Simulation summary

Calculations on C26H20N2O2S4 in P-1 with r2SCAN+rVV10 yield an average Bader volume of C of 9.6 Å3, an average Bader volume of H of 6.5 Å3, an average Bader volume of O of 20.1 Å3, an average Bader volume of N of 10.8 Å3 and an average Bader volume of S of 25.3 Å3. With r2SCAN+rVV10, we obtain for orthorhombic CsRb2SrBr5 in Immm, orthorhombic a calculated band gap Eg of 4.36 eV. With DFT (r2SCAN), we obtain for tetragonal MgRh2Zn2 in P4/mbm, tetragonal an imaginary part of the dielectric constant due to interband transitions at 3 eV of 9.2 and an imaginary part of the dielectric constant due to interband transitions at 5 eV of 8.2. With hybrid DFT (HSE06), we obtain for RbBiSeS in R3m a calculated direct band gap of 2.31 eV, a calculated band gap in the presence of spin-orbit coupling of 1.30 eV and a calculated smallest direct gap including spin–orbit coupling (SOC) of 1.70 eV.